Simulation summary

| Compound | Theory | Result |
|---|---|---|
| film of trigonal HfS2(0001) on chalcopyrite CuInTe2(001) | r2SCAN+rVV10 with HSE06 band edges | valence band offset ΔE_v (positive if lower in CuInTe2) -1.07 eV; conduction band offset ΔE_c (positive if lower in CuInTe2) -0.0513 eV |
| Immm LiC(101) on P63/mmc MoTe2(0001) | r2SCAN+rVV10 with HSE06 band edges | valence band offset ΔE_v (positive if lower in MoTe2) -1.21 eV; conduction band offset ΔE_c (positive if lower in MoTe2) 2.22 eV |
| film of tetragonal HgCdTe2(100) [zincblende (110)] on cubic Ge(110), lattice match 2 | r2SCAN+rVV10 with HSE06 band edges | valence band offset ΔE_v (positive if lower in Ge) -0.692 eV; conduction band offset ΔE_c (positive if lower in Ge) -0.930 eV |
| film of rhombohedral ScBO3(10-14) on TiO2(100) (P42/mnm) | r2SCAN+rVV10 with HSE06 band edges | valence band offset ΔE_v (positive if lower in TiO2) -0.220 eV; conduction band offset ΔE_c (positive if lower in TiO2) 2.72 eV |